Computed values

When gas-phase protolytic ligand exchange between MoI4 and HN(CH3)2 forming Mo(N(CH3)2)I3 and HI is calculated with ωB97X-D3(BJ), the Mo-I distance (reacting bond in the first reactant) is 2.53 Å, the Mo-I Mayer bond order (reacting bond in the first reactant) is 1.28, the Hirshfeld charge on the Mo in the first reactant is 0.34 e, the H-N distance (reacting bond in the second reactant) is 1.01 Å and the H-N Mayer bond order (reacting bond in the second reactant) is 0.98.